Computed values

HSE06 gives an O vacancy near the interface of amorphous SiO2 on amorphous InGaZnO4 (model 2) (0.5 Å into the amorphous SiO2 from interface 2) (remark: one site in one model; a metastable level; includes a wider rearrangement of the stack; this method missed its lab check) a (+1/0) charge transition level above the VBM of amorphous InGaZnO4 of 2.09 eV.